Calculated properties

At the DFT-HSE06 level, a Zn atom (bonded to 3 O at 1.89 to 2.07 Å and 1 F at 2.09 Å; bonded to the added F; 1.8 Å into the amorphous InGaZnO4 from the interface) at an O vacancy with added F (charge +1; 2.3 Å into the amorphous InGaZnO4 from the interface) in a stack of amorphous Al2O3 on amorphous InGaZnO4 (remark: one small model of the interface) shows a ground-state IAO charge of Zn of 1.53 e.